- bare (100) face of TiN vs. amorphous Al2O3 with 7.2 OH per nm², initial uptake of bis(cyclopentadienyl)dihydridomolybdenum after the inhibitor acetic acid (100 Pa; a layer with a one-molecule gap in each cell wherever it stays), precursor gas at 10 Pa: transition-state theory on optB88-vdW//r2SCAN+rVV10 (no better than guessing on published processes) (remark: r2SCAN+rVV10 missed its lab check on sticking probabilities; first steps on ideal surfaces, not a film's selectivity; one patch of a glass that a learned potential made; the limits are for a further step that takes 1 s or no time; the slab has a lower form; this approach missed its lab check on selectivity; uptake on Al2O3 is rough; uptake on TiN(100) is rough) lower bound on log₁₀(r_TiN(100)/r_Al2O3) at 150 °C -14.5, lower bound on log₁₀(r_TiN(100)/r_Al2O3) at 250 °C -14.2, lower bound on log₁₀(r_TiN(100)/r_Al2O3) at 350 °C -14.0, upper limit of the common logarithm of the ratio of the uptake rate on the (100) surface of TiN to that on Al2O3 at 150 °C 27.8, upper limit of the common logarithm of the ratio of the uptake rate on the (100) surface of TiN to that on Al2O3 at 250 °C -0.5, upper limit of the common logarithm of the ratio of the uptake rate on the (100) surface of TiN to that on Al2O3 at 350 °C 1.7